With r2SCAN+rVV10, we obtain for Ag(111)/CaP(10-10) (remark: this method failed a lab check: work of separation) a separation work of 1.51 J/m^2.
Calculations on TiN(100)/NdCuS2(110) with r2SCAN+rVV10 (remark: this method failed a lab check: work of separation) yield a separation work of 0.660 J/m^2.
With r2SCAN+rVV10 with HSE06 band edges, we obtain for a ScPt3(110) contact to LiO(11-20), lattice match 2 (remark: this method failed a lab check: a barrier's change between two metals on one substrate) a Schottky barrier height for electrons of 2.19 eV and a Schottky barrier height for holes of 2.17 eV.
Calculations on AgMg(110) on top of HfO2(210) (polar orthorhombic hafnia structure) with r2SCAN+rVV10 (remark: this method failed a lab check: a work of adhesion's change between two substrates) yield an ideal work of separation (W_sep) of 1.43 J/m^2, a work of adhesion (limited to the metal's work of cohesion) of 1.43 J/m^2 and an equilibrium contact angle of 71.9 deg.
Calculations on the Ag2BaS2(10-11)/CdSiAs2(110) heterointerface with r2SCAN+rVV10 with HSE06 band edges yield a ΔE_v (Ag2BaS2 relative to CdSiAs2) of -0.332 eV and a ΔE_c (Ag2BaS2 relative to CdSiAs2) of 0.201 eV.
Calculations on the (01-12) surface of Mg3MoO6 (space group R-3) with HSE06, as a correction to r2SCAN yield an ionisation potential at the HSE06 level of 6.91 eV and an EA (HSE06) of 3.09 eV.
Calculations on C2/m HgCdO2(11-1) on F-43m BP(110) with r2SCAN+rVV10 yield a separation work of 1.76 J/m^2, a shortest distance across the interface of 1.44 Å and an interface dipole Δ of -1.30 eV.
With r2SCAN+rVV10, we obtain for NiAl(110)/LaRh2(110), lattice match 2 a separation work of 3.05 J/m^2, a shortest distance across the interface of 2.39 Å and a contact potential difference of 0.968 eV.
Calculations on Al(111)/La2O2S(01-11) with r2SCAN+rVV10 (remark: this method failed a lab check: work of separation) yield a separation work of 0.893 J/m^2.
With r2SCAN+rVV10, we obtain for NbSi2(10-10)/Cu(111) a separation work of 3.07 J/m^2, a shortest distance across the interface of 2.23 Å and a contact potential difference of -0.447 eV.
With r2SCAN+rVV10 with HSE06 band edges, we obtain for F-43m ZnTe(110) on P63/mmc ScAl3C3(0001) a ΔE_v (ZnTe relative to ScAl3C3) of 0.0320 eV and a ΔE_c (ZnTe relative to ScAl3C3) of 1.34 eV.
Calculations on F-43m BeSe(110) on P63mc AlN(10-10), fit 2 with r2SCAN+rVV10 yield a separation work of 1.98 J/m^2, a shortest distance across the interface of 1.64 Å and an interface dipole Δ of 1.04 eV.
With r2SCAN meta-GGA, we obtain for ZrSi on top of Ge(001) an interface energy E_int of 0.848 J/m^2.
Calculations on a MgSe0.8125S0.1875/Hg0.5625Zn0.4375S0.8125Te0.1875 heterostructure on a (001) InP substrate with HSE06 + spin-orbit coupling yield a ΔE_c (Hg0.5625Zn0.4375S0.8125Te0.1875 relative to MgSe0.8125S0.1875) of -1.58 eV, a ΔE_v (MgSe0.8125S0.1875 relative to Hg0.5625Zn0.4375S0.8125Te0.1875) of -1.08 eV, a calculated E_g(MgSe0.8125S0.1875) of 3.61 eV and a calculated E_g(Hg0.5625Zn0.4375S0.8125Te0.1875) of 0.953 eV.
Calculations on P-6m2 NbN(10-10) on F-43m AlAs(110) with r2SCAN+rVV10 yield a shortest distance across the interface of 1.91 Å and an interface dipole Δ of 0.742 eV.
Calculations on CuGaS2(110)/Xe(110) with r2SCAN+rVV10 yield a separation work of 0.121 J/m^2, a shortest distance across the interface of 3.79 Å and an interface dipole Δ of 0.165 eV.